Computed values

According to B1WC, V substituting for Ti in HfZr2TiS8 [P3m1] (1 in 4) (remark: doubtful: the run may have ended in a false, metastable or unconverged electronic or spin state) has a calculated largest eigenvalue gap in the neighborhood of the Fermi level of 0.259 eV and a calculated E_gap (HOMO-LUMO) of 0.000 eV.

At the HSE06 level, the (100) surface of Mg4Rh3Cu [I4/mmm] (6.6 Å film) shows an E_vac − E_F of 4.28 eV.

According to HSE06, tetragonal U₂W (100) [I4/mmm] (8.5 Å thin film) has a density of states N(E) averaged over approximately E_F ± 0.2 eV of 0.891 states/eV per atom.

At the BLYP level, trigonal MnHfSb₂ (101̄0) [P3̄m1] (3.4 Å thin film) shows a magnetic moment per atom of 0.76 μB/atom.

According to HSE06, monoclinic Zr₂IrP (001) [P2₁/m] (7.1 Å thin film) has an E_vac − E_F of 2.42 eV.

At the PBEsol level, trigonal ordered Ga₀.₅Al₀.₅As (112̄0) [P3̄m1] (9.4 Å thin film) (remark: doubtful: the cell's symmetry or starting geometry may have kept it from a lower structure) shows an E_vac − E_F of 5.20 eV.

According to HSE06, the Sc_In defect in orthorhombic InS (substitution level 1/16) (remark: doubtful) has a calculated largest eigenvalue gap in the neighborhood of the Fermi level of 1.043 eV and a calculated E_gap (HOMO-LUMO) of 1.043 eV. In the lab, undoped InS (β, orthorhombic, Pnnm) shows a band gap of 2.07 eV (indirect).

According to HSE06, tetragonal Tl₂CdGeSe₄ [I4̄2m] has a calculated E_g (direct) of 1.272 eV. In experiments on it, the band gap is 1.71 eV (tetragonal).

At the r2SCAN level, the (010) surface of SrMg5Pd2 [Immm] (8.2 Å film) shows a specific surface energy of 0.78 J/m².

At the LDA level, trigonal BaBi₂O₆ (101̄1) [P3̄1m] (7.4 Å thin film) shows a calculated VBM–CBM gap of 0.94 eV. Experimentally, bulk BaBi2O6 (PbSb2O6 type, P-31m) has a band gap of 1.93 eV.

At the PBEsol level, trigonal Tb₃Mn₃Ga₂Si [P31m] shows a density of states N(E) averaged over approximately E_F ± 0.4 eV of 2.847 states/eV per atom, a degree of spin polarisation around E_F of -76.48 % and a largest atomic spin magnetic moment of 5.922 μ_B.

At the r2SCAN level, Zr4Ru3Rh [Amm2] shows a mean atomic volume of 17.7 Å³/atom.

According to PBEsol, trigonal RbTlS (112̄0) [P3m1] (10.7 Å thin film) has an electron affinity (EA) of 2.26 eV.

According to PBEsol, orthorhombic TiAg₄ [Immm] (remark: doubtful: it relaxed to a cell whose proportions differ from the given one's by over 8%) has a bulk modulus of 126 GPa.

According to revTPSS, orthorhombic AlSiP₃ (001) [Pnma] (9.1 Å thin film) has an electron affinity (EA) of 4.85 eV.

According to r2SCAN, the V_Bi⁰ defect in monoclinic LaBiO₃ [P2₁/c] (relative to the pure elements, supercell of 40 atoms) has a formation enthalpy of 3.05 eV.

At the r²SCAN+D3(BJ)-ATM level, monoclinic Ti₆N₅ (110) [C2/m] (8.5 Å thin film) shows a calculated VBM–CBM gap of 0.00 eV.

According to HSE06, the Ge_O defect in 2H-ScCuO₂ [P6₃/mmc] (substitution level 1/16) (remark: doubtful: it includes the strain energy of another functional's geometry) has a substitution energy E_sub of 7.89 eV.

At the r2SCAN level, triclinic Lu₅Sc₃C₆ [P1] shows a polycrystalline transverse sound velocity of 2.421 km s⁻¹ and an elastic Debye temperature θ_D of 327.4 K.

According to PBEsol, monoclinic AgAuCu₂F₁₂ [C2] has a formation enthalpy of -1.18 eV/atom.

According to r2SCAN, a neutral Mo interstitial in MoSn3S4Te4 [Cm] (24-atom cell) has a density of states N(E) averaged over approximately E_F ± 0.4 eV of 0.329 states/eV per atom.

At the LDA level, orthorhombic CsO (110) [Cmce] (15.9 Å thin film) (remark: doubtful: it includes the strain energy of another functional's geometry) shows a specific surface energy of 0.30 J/m².

At the r2SCAN level, the V_Nb⁰ defect in tetragonal Nb₂PtPd₉ [P4/mmm] (relative to the pure elements, supercell of 24 atoms) (remark: doubtful) shows a formation enthalpy of 2.62 eV.

According to HSE06, the V_Zn⁰ defect (site 5 of 8) in monoclinic ordered ZnS₀.₃₇₅Te₀.₆₂₅ [Pm] (relative to the pure elements, supercell of 32 atoms) (remark: doubtful: it includes the strain energy of another functional's geometry) has a formation enthalpy of 2.90 eV.